compound & symmetry & system & method & remark & principal ¹⁷⁷Hf hyperfine value (smallest in size) [MHz] & principal ¹⁷⁷Hf hyperfine value (middle in size) [MHz] & principal ¹⁷⁷Hf hyperfine value (largest in size) [MHz] \\
\hline
monoclinic HfO$_{2}$ & P2$_{1}$/c & La–W defect pair ($\mathrm{La_{Hf}}$–$\mathrm{W_{Hf}}$), charge -2, spin 3/2, about C1 symmetry, nucleus: Hf with 7 O at 2.03 to 2.27 Å, 3.35 Å from the atom with the most spin & HSE & hardly checked against measurements for such a metal; the isotropic part lacks core polarization & 5.31 & 5.87 & 6.07 \\